First-principles data

Zr4SeS7 (R3m, No. 160) was studied in r2SCAN, where its bulk modulus K equals 44 GPa. CaNi2In2 (P-1, No. 2) was studied in PBEsol, where its bulk modulus K equals 73 GPa. Within PET-OMAD-S (machine-learned potential), the (10-10) face of Ca3IrIn3Ge2 (P-62m, No. 189) (6.3 Å thick film) is found to have an E_surf of 0.93 J m-2. Within PBEsol, the (001) face of MgRuO4 (P2/c, No. 13) (7.6 Å thick film) is found to have an E_surf of 1.18 J m-2. The (110) face of La2Ni (C2/m, No. 12) (7.0 Å thick film) was studied in PBEsol (remark: doubtful: the cells may differ in a second way, such as a distortion that only some of them made, so their differences needn't come from the stated change), where its WF equals 2.63 eV. Within LDA, the (100) face of Fe5Ga (C2/m, No. 12) (10.4 Å thick film) is found to have an electronic DOS in a window of about ±0.2 eV centered on the Fermi energy of 0.941 states/eV per atom, a spin polarization near the Fermi level of -28.77 % and a max. atomic spin moment m_s of 2.581 μB. The (001) face of HfSn2SiO8 (Immm, No. 71) (10.0 Å thick film) was studied in r2SCAN, where its E_vac − E_CBM equals 5.04 eV. MnPd2Ga (I4/mmm) was studied in PBEsol (remark: without LO-TO splitting), where its highest phonon wavenumber at q = 0 (without LO–TO splitting) equals 229 cm⁻¹. The (001) face of YGe (I41/amd, No. 141) (10.6 Å thick film) was studied in HSE06, where its electronic DOS in a window of about ±0.2 eV centered on the Fermi energy equals 0.604 states/eV per atom. Within r2SCAN, Te at the P position (TeP) (4-fold site) in β-WP2 (substitution level 1/24) is found to have a lattice parameter a of 3.196 angstrom, a cell parameter along the b axis of 11.26 angstrom, a lattice parameter c of 5.027 angstrom, a mean dopant–nearest-neighbour distance of 2.394 angstrom and a ΔV_atom/V_atom of 1.896 %. Within BEEF-vdW, YLuCu4O8 (I-4, No. 82) is found to have a net magnetization of 0.13 Bohr magnetons per atom. Ir at the Rh position (IrRh) in RhCo4Al5 (P4/mmm, No. 123) (substitution level 1/4) was studied in PBEsol, where its electronic DOS in a window of about ±0.4 eV centered on the Fermi energy equals 0.464 states/eV per atom, its spin polarization near the Fermi level equals 1.37 %, its total magnetization of the cell equals 0.261 μB and its max. atomic spin moment m_s equals 0.052 μB. Within r²SCAN+D3(BJ)-ATM, the (100) face of CaCuSn (P4/nmm, No. 129) (11.1 Å thick film) is found to have an E_surf of 1.00 J m-2. The (001) surface of MoIrAl (Imma) (11.2 Å film) was studied in GAM, where its E_surf equals 2.52 J m-2. Sc3ZrO6 (P21/m, No. 11) was studied in PBEsol, where its electronic DOS in a window of about ±0.4 eV centered on the Fermi energy equals 0.117 states/eV per atom, its Hill-averaged shear modulus G_H equals 94.69 GPa, its modulus of elasticity (Hill average) equals 245.4 GPa, its Poisson's ratio ν_H in the Hill approximation equals 0.296, its isotropic aggregate V_P equals 8.151 km/s and its polycrystalline transverse sound velocity equals 4.389 km/s. The (11-20) face of Pb2SnSSe2 (P-3m1, No. 164) (6.3 Å thick film) was studied in HSE06 (remark: doubtful: the k-mesh, or the interpolation on it, may be too coarse), where its calculated band gap equals 0.00 eV. Nb2MoWSe8 (Pm) was studied in r²SCAN+D3(BJ), where its D_calc equals 7.186 g/cc, its mean distance to the closest neighbouring atom equals 2.559 angstrom, its lattice parameter a equals 5.860 angstrom, its cell parameter along the b axis equals 3.383 angstrom, its lattice parameter c equals 12.94 angstrom and its angle between the a and c axes of the conventional cell equals 98.65 degrees. The (11-20) face of Cr2AlC (R3m, No. 160) (8.4 Å thick film) was studied in LDA, where its WF equals 3.96 eV. The (100) face of CrP2 (C2/m, No. 12) (7.1 Å thick film) was studied in PBEsol, where its E_surf equals 1.76 J m-2. Within HSE06, the (110) face of NaRaIrH6 (F-43m, No. 216) (8.4 Å thick film) (remark: doubtful: the cells may differ in a second way, such as a distortion that only some of them made, so their differences needn't come from the stated change) is found to have a valence band maximum below the vacuum level of 5.44 eV. The (11-20) face of SrRuNiO6 (P312, No. 149) (10.0 Å thick film) was studied in PBEsol (remark: doubtful), where its E_vac − E_CBM equals 5.75 eV. The (100) face of CrRu2 (C2/m, No. 12) (13.9 Å thick film) was studied in r2SCAN, where its WF equals 4.41 eV. A neutral Zr vacancy in a sheet of ZrSHBr (48-atom cell, from the pure elements) was studied in r2SCAN, where its E_f equals 5.90 eV. HfNiSi2 (P21/m) was studied in r2SCAN, where its electronic DOS in a window of about ±0.4 eV centered on the Fermi energy equals 0.222 states/eV per atom. Au5Cu4Al (P4/mmm, No. 123) was studied in r²SCAN+SOC, where its electronic DOS in a window of about ±0.4 eV centered on the Fermi energy equals 0.281 states/eV per atom. Rh at the Pt position (RhPt) in Cu3Au-type PtCu3 (substitution level 1/8) was studied in r²SCAN+SOC, where its electronic DOS in a window of about ±0.4 eV centered on the Fermi energy equals 0.539 states/eV per atom. A neutral Te vacancy (site 1 of 2) in La6GeP2Te3 (P-1) (36-atom cell) was studied in HSE06, where its electronic DOS in a window of about ±0.4 eV centered on the Fermi energy equals 0.385 states/eV per atom. In substituting for Mg in wolframite-type MgMoO4 (P2/c) (1 in 4) was studied in r2SCAN, where its lattice parameter a equals 4.733 angstrom, its cell parameter along the b axis equals 5.721 angstrom, its lattice parameter c equals 4.949 angstrom, its average distance from the dopant site to its 6 nearest neighbors equals 2.157 angstrom and its ΔV_atom/V_atom equals 2.828 %. Within PBEsol, Hf4Ti2PdSb (Pm, No. 6) is found to have a ΔH_f of -0.33 eV per atom. The (010) face of SrTlO2Br (P21/m, No. 11) (8.7 Å thick film) was studied in HSE03, where its E_vac − E_CBM equals 3.04 eV. Zr2Ge (P4/nmm, No. 129) was studied in PET-MAD-S 1.6 (machine-learned potential), where its ΔH_f equals -0.73 eV per atom. Within HSEsol, the (100) surface of MgMnSi (P4/nmm) (5.7 Å film) (remark: doubtful: the result may owe much to the strain of another method's geometry) is found to have a net magnetization of 1.22 Bohr magnetons per atom.